crystal & space group & system & theory & result \\
\hline
BeCdHgSe$_3$ & No. 156 & - & DFT-HSE06 & ΔH$_f$ -0.54 eV per atom \\
GdCoGe$_3$ & No. 65 & - & DFT-r2SCAN & lowest optical-branch frequency at the BZ center (negative for an imaginary mode) 54.29 cm^-1 \\
Zr$_{10}$NbW & No. 2 & - & PET-OMat-S (machine-learned potential) & ΔH$_f$ 0.07 eV per atom \\
Hf2SnS5Te & P3m1 & +3% biaxial strain in the (0001) plane & rev-vdW-DF2 & V/N 24.5 A^3/atom \\
CoNi5Ti & I4mm & - & PET-OMat-S (machine-learned potential) & Hill shear modulus 73.71 GPa; Young's modulus (Voigt–Reuss–Hill average) 194.9 GPa; elastic stiffness constant C$_{11}$ 274.0 GPa; elastic stiffness constant C$_{12}$ 109.3 GPa; elastic stiffness constant C$_{13}$ 157.4 GPa; elastic stiffness constant C$_{33}$ 249.2 GPa \\
ordered BeZnS$_{0.5}$Te$_{1.5}$ & No. 25 & at 1 GPa & DFT-r2SCAN & V/N 22.9 A^3/atom \\
WIrO4 & Cmmm & -0.5% biaxial strain in the (100) plane & DFT (LDA) & DOS near E$_F$ (about ±0.2 eV) 0.262 states/eV per atom; elastic strain energy 1.119 meV per atom; mean in-plane stress σ$_∥$ (positive = tensile) -3.567 GPa \\
V3Cu & Pm-3m & - & LAK & DOS near E$_F$ (about ±0.2 eV) 1.527 states/eV per atom; mean Fermi velocity ⟨v$_F$⟩ 2.323 10⁵ m/s \\
V$_2$Ru$_4$ZnSi & No. 129 & ε$_{biax}$ = +4.5% in the (100) plane & DFT-r2SCAN & V/N 13.7 A^3/atom \\
PdPb & No. 62 & - & DFT-PBEsol & DOS near E$_F$ (about ±0.4 eV) 0.369 states/eV per atom \\
Sc$_8$AsP$_3$Se$_4$ & No. 166 & - & DFT-HSE06 & ΔH$_f$ -1.81 eV per atom \\
ZrNi$_5$Ag$_2$ & No. 139 & - & EAM (force field) & elastic stiffness constant C$_{44}$ 56.97 GPa; ν$_H$ 0.349; longitudinal sound velocity v$_l$ (polycrystalline) 4.242 km s⁻¹; polycrystalline transverse sound velocity 2.042 km s⁻¹; Debye temperature from elastic constants 284.6 K \\